Calculated properties

C2H5* → CH3CH* + H* on Al/Rh-terminated RhAl(110) by optB88-vdW//rev-vdW-DF2 (remark: the same calculation in rev-vdW-DF2 missed its lab check) => activation barrier from the adsorbed reactant 0.67 eV
the reaction cyclo[CH2CHCHCHCHCH]* → C6H6* + H* on Mo(321) by r2SCAN+rVV10//rev-vdW-DF2 (remark: the same calculation in rev-vdW-DF2 missed its lab check) => activation barrier from the adsorbed reactant 0.22 eV
conversion of Ti(CH3CH(CH2)CH3)F3 to Ti(CH3C(CH2)CH3)F3 + H (all species adsorbed) on the Al termination of Al3Ti(110) by r2SCAN+rVV10//rev-vdW-DF2 (remark: the same calculation in rev-vdW-DF2 missed its lab check; the barrier may be too low, as DFT didn't follow the whole path; the top lies below the separated reactants or products) => activation barrier from the adsorbed reactant 0.52 eV
PF2O* dissociation to PFO* + F* at the (0001) surface of ruthenium by optB88-vdW//rev-vdW-DF2 (remark: the same calculation in rev-vdW-DF2 missed its lab check) => activation barrier from the adsorbed reactant 0.85 eV
CH3N(CH)CH2* → CH3NCH2* + CH* on Al-terminated RuAl(100) by rev-vdW-DF2 (remark: this method missed its lab check) => activation barrier from the adsorbed reactant 1.01 eV
reaction Al(N(CH3)2)* → Al* + N(CH3)2* on Al/Ni-terminated NiAl(110) precovered with 6.4 O per nm², in-plane cell area 0.94 nm² by r2SCAN+rVV10//rev-vdW-DF2 (remark: the same calculation in rev-vdW-DF2 missed its lab check on clean surfaces' barriers; the surface itself rearranges; the search may have missed a lower arrangement of the layer) => activation barrier from the adsorbed reactant 1.83 eV, reverse activation barrier from the separately adsorbed products 0.85 eV, energy of the transition state less that on the clean surface, both relative to the gas -0.37 eV
isomerization of the cyclic adsorbate cyclo[CCHCHCHCH]* to ring-opened CHCHCHCCH* on Cu(111) by r2SCAN+rVV10//rev-vdW-DF2 (remark: the same calculation in rev-vdW-DF2 missed its lab check) => activation barrier from the adsorbed reactant 1.69 eV
dissociation of adsorbed COOH into adsorbed CO2 and an adsorbed H atom on Si-terminated PtSi(011) (axes b < a < c) by rev-vdW-DF2 (remark: this method missed its lab check) => activation barrier from the adsorbed reactant 0.68 eV